Task: estimate the r²SCAN+rVV10//rev-vdW-DF2 result for the surface reaction BH2OC(CH3)(CHC(CH3)(O))_ads → acac_ads + BH2_ads on Ru(10-11) (acac: acetylacetonate) (remark: the same calculation in rev-vdW-DF2 missed its lab check).
Answer: activation barrier relative to the adsorbed reactant 0.79 eV and Ea,app (from the gas-phase reactant) -2.65 eV

Q: What does rev-vdW-DF2 give for the reaction CF2O* → CF2* + O* on Mo(110) (remark: this method missed its lab check)?
A: The activation barrier relative to the adsorbed reactant is 0.12 eV and the Ea,app (from the gas-phase reactant) is -1.30 eV.